Crystal	Space group	System	Theory	Result
IrKS$_{2}$	R3m	under uniaxial strain of -1.5% in the [0001] direction	PBEsol+SOC	lowest optical phonon frequency at Γ (imaginary shown as negative) 109.2 1/cm
AsNbPTa	Pc	-	r²SCAN	volume 16.7 Å³/atom